Within r2SCAN, Mg1 O6 Pt3 in Cmmm, No. 65 is found to have an enthalpy of formation of -1.16 eV atom⁻¹.
Within HSE06, Hf2 Nb1 Si1 in P4/mmm, No. 123 (remark: without LO-TO splitting) is found to have a top zone-centre optical mode of 255 cm⁻¹.
TaNi3Al2 in P4/mmm (on the lattice of TaIr3Al2) was studied in PBEsol, where its basal-plane ρe-ph at 300 K equals 24.52 μΩ·cm, its e-ph resistivity at 300 K (I ∥ c) equals 31.37 μΩ·cm, its electron-phonon mass enhancement parameter λ equals 0.888 and its conduction-electron mean free path at 300 K equals 3.943 nm.
Within SevenNet-l3i5 (machine-learned potential), Cs2 O4 Te1 in I4/mmm, No. 139 (remark: doubtful: it relaxed to a cell whose proportions differ from the given one's by over 8%) is found to have a bulk modulus K of 18 GPa.